r2SCAN+rVV10 gives a palladium(100) contact to ML bismuth telluride (remark: the sheet didn't stay whole) a unrelaxed work of separation of 2.901 J/m², a spacing of 1.941 Å, a work function of the contact of 5.151 eV and a change of vacuum level on adding the sheet of -0.432 eV.